Simulation summary

With r2SCAN, we obtain for the interface between Ti₃Pb and a-ZrO₂ (remark: a learned potential made the glass) a work function of the metal surface exposed by separating the interface of 3.585 eV and a W_sep (unrelaxed) of 2.174 J m-2.
Calculations on the interface between W₃Pb and a-HfSiO₄ with r2SCAN (remark: a learned potential made the glass) yield a work function of the metal surface exposed by separating the interface of 4.274 eV and a W_sep (unrelaxed) of 0.233 J m-2.
Calculations on the interface between HfMo and a-HfO₂ with r2SCAN (remark: a learned potential made the glass) yield a work function of the metal surface exposed by separating the interface of 3.584 eV and a W_sep (unrelaxed) of 3.697 J m-2.
With r2SCAN, we obtain for the interface between crystalline W₃TiC₄ and a-HfSiO₄ (remark: a learned potential made the glass) a work function of the metal surface exposed by separating the interface of 4.049 eV and a W_sep (unrelaxed) of 0.941 J m-2.
With r2SCAN, we obtain for the interface between largely disordered CrSr and a-ZrO₂, with 2 interfacial O atoms per nm² (remark: a learned potential made the glass) a work function of the metal surface exposed by separating the interface of 2.893 eV and a W_sep (unrelaxed) of 3.462 J m-2.
With r2SCAN, we obtain for the interface between crystalline Mo₃YN₄ and a-ZrO₂, with 4.5 interfacial O atoms per nm² (remark: a learned potential made the glass) a work function of the metal surface exposed by separating the interface of 4.710 eV.
With r2SCAN, we obtain for the interface between largely disordered Al₃Pt and a-HfO₂ (remark: a learned potential made the glass) a work function of the metal surface exposed by separating the interface of 4.183 eV and a W_sep (unrelaxed) of 2.386 J m-2.
With r2SCAN, we obtain for the interface between crystalline HfTaN₂ and a-ZrO₂, with 4.5 interfacial O atoms per nm² (remark: a learned potential made the glass) a work function of the metal surface exposed by separating the interface of 6.138 eV.
With r2SCAN, we obtain for the interface between W₃Cr and a-HfO₂ (remark: a learned potential made the glass) a work function of the metal surface exposed by separating the interface of 4.155 eV and a W_sep (unrelaxed) of 2.906 J m-2.
With r2SCAN, we obtain for the interface between crystalline Nb₃TaN₄ and a-HfO₂, with 4.5 interfacial O atoms per nm² (remark: a learned potential made the glass) a work function of the metal surface exposed by separating the interface of 6.110 eV.
Calculations on crystalline Ir3Zr on amorphous HfO2 with 2 O/nm² between them with r2SCAN (remark: a learned potential made the glass) yield a work function of the metal surface exposed by separating the interface of 4.651 eV and a W_sep (unrelaxed) of 3.435 J m-2.
Calculations on the interface between NbSi₃ and a-ZrO₂ with r2SCAN (remark: a learned potential made the glass) yield a work function of the metal surface exposed by separating the interface of 4.669 eV and a W_sep (unrelaxed) of 1.637 J m-2.